With r2SCAN, we obtain for a neutral Au-on-Ag antisite (site 6 of 7) in AuAg14Zn (space group Amm2) (32-atom cell) a mean radial shift ⟨Δr⟩ of the defect's first neighbours (negative if inward) of -0.002 Å and a maximum host-atom displacement of 0.053 Å. With PBEsol, we obtain for the neutral nickel vacancy (next to 3 Ge, 5 Ni, 3 Ru and 3 Si) in Ru2Ni5Ge2Si2 (space group P3m1) (33 atoms per supercell, pure elements as reference) an E_form of 1.3 eV.